Computed values

boron nitride (space group F-43m), Cu atom occupying a B lattice site, charge 0, spin 1, about C2v symmetry, nucleus: B with 4 N at 1.54 to 1.57 Å, 2.59 Å from the atom with the most spin, mean of 2 alike
functional: DD-PBE0 on HSE06 geometries
isotropic ¹¹B hyperfine coupling a: -4.32 MHz
axial ¹¹B hyperfine coupling b (A∥ = a + 2b): 1.13 MHz
quadrupole coupling eQVzz/h of ¹¹B: -0.19 MHz
net spin on the atom (in its Voronoi cell): 0.001 electrons